Computed values

MnPS3, two-dimensional crystal by PBEsol (remark: not the ground state; doubtful) => magnetic moment 1.0 Bohr magnetons per atom
(11-20)-oriented rhombohedral GeSi3 surface (space group R3m), 11.6 Å film, hydrogen-capped by PBE => theoretical band gap E_g 1.1 eV